Simulation summary

monoclinic B2Al3In3Sb4As4 (#5); DFT (r2SCAN); mixing energy relative to BAl3Sb2As2 and BIn3Sb2As2 in the Cmm2 structure: 15.40 meV per atom